zircon-type VLaO₄ / DD-RSH-CAM with spin-orbit coupling / computed excess of the smallest direct bandgap over the fundamental bandgap at the DD-RSH-CAM level 0.03 eV
(001)-oriented monoclinic AlScBr₄Cl₂ surface in C2 / r2SCAN+rVV10 / ionization potential (IP) 7.40 eV
tetragonal HfMgLi in P4/nmm / r2SCAN / atomic volume 21.3 Å3/atom
trigonal Ga₄La₂CaAs₄O₂ in P3̄m1 / HSE06 / atomic volume 21.8 Å3/atom